Simulation summary

1. ZrO2 (space group P42/nmc), Ti substituting for Zr, 1 in 8: SevenNet-l3i5 (machine-learned potential) energy of substitution 1.12 eV